Formula, Symmetry, Case, Method, Remark, Result
triclinic InSe3, P1, "substitutional As on the Se site, 1a (0.98, 0.73, 0.35)", r2SCAN+rVV10 with HSE06 band edges, further charges may be stable, transition level above valence band (0/-1) 0.39 eV; transition level below conduction band (0/-1) 1.01 eV
monoclinic ordered CdGeAs1.5P0.5, C2, Cd vacancy defect, DD-RSH-CAM, -, transition level above valence band (0/-2) 0.13 eV; transition level below conduction band (0/-2) 0.76 eV